## tetragonal MgCaSi2P4(100) slab in I-4, film thickness 9.5 Å
optB88-vdW results
theoretical band gap: 0.69 eV

## ferroelectric LiTaO3 in R3c
r²SCAN results
theoretical band gap: 3.86 eV
experiment: band gap 4.7 eV